InGaZnO4 in a low-density amorphous state at 5.24 g/cm³, In atom (with a share of the trapped electrons; neighbours O at 2.09, 2.17, 2.23 and 2.46 Å; nearest metal In at 2.96 Å; 2.99 Å from the defect) at interstitial H (charge -1; as a hydroxyl; nearest metals Ga at 2.5 Å, In at 2.6 Å, Zn at 2.8 Å, In at 3.0 Å and In at 3.1 Å) by LAK on r2SCAN geometries (remark: such values missed their lab check, which had only other elements; a learned potential made the glass; metals trap two of the electrons, and in HSE06 such forms are almost never as stable as charge +1) => ¹¹⁵In NQCC (C_Q) -162 MHz, asymmetry parameter of the nuclear quadrupole interaction 0.63